Computed values

Ag3AuTeSe (#146), +1.6% (0001) biaxial strain, out-of-plane dimension fixed / DFT (PBEsol) / E(ε) − E(0): 3.873 meV atom⁻¹ / average in-plane stress (tensile positive): 1.613 GPa
2Ha-tantalum diselenide / r²SCAN+D3(BJ) / min. optical phonon freq. at Γ (imag. as negative): 17.69 cm^-1